Simulation summary

| compound | system | functional | remark | EB(Mo 3d5/2) (EF = 0, calibrated to one experimental line) [eV] | ΔBE(Mo 3d5/2) vs. the substrate peak [eV] |
|---|---|---|---|---|---|
| adsorbate-free Mo(110) | surface Mo atom (bonded to 10 Mo, and to 2 C of the adsorbate; level with the adsorbate-free surface's top heavy atom) beside intact adsorbed CoCp2, coverage 0.89 per nm² | RPBE ΔSCF on r²SCAN+rVV10 geometries | its lab check passed, but had no case like this; partly dissociated, with a bond stretched by over 18% | 227.75 | -0.15 |